4H-CSi, Sc-for-Si substitution complexed with C on the Si site (Sc_Si–C_Si), most favourable atomic arrangement for each defect charge | DD-r²SCAN (remark: not checked against measurements) | lowest eigenvalue of the elastic dipole tensor in charge state +1, with the Fermi level at the VBM (positive for lattice expansion): -6.7 eV | intermediate principal component of the defect elastic dipole in charge state +1, Fermi energy at the valence-band maximum, positive for a defect that expands the host: -0.4 eV | maximum principal elastic dipole, charge +1, E_F − E_VBM = 0 (positive for expansion): 6.5 eV
α-Al₂O₃ (R3̄c), Hf-for-Al substitution complexed with a Ge-for-Al substitution (Hf_Al–Ge_Al), most favourable atomic arrangement for each defect charge | DFT (r2SCAN) (remark: not checked against measurements) | algebraically smallest eigenvalue of P_ij, the elastic dipole tensor, in the 0 charge state (positive if the crystal expands): 27.0 eV | P_2 (q = 0), elastic dipole tensor eigenvalue with P_1 ≤ P_2 ≤ P_3 (positive for expansion): 33.9 eV | P_1 in the 0 charge state (elastic dipole principal values ordered P_1 ≥ P_2 ≥ P_3, positive for dilatation of the crystal): 33.9 eV